Simulation summary

Formula	Space group	Method	Formation enthalpy [eV per atom]
tetragonal Pd₃Al	I4/mmm	PET-OMAD-S (machine-learned potential)	-0.6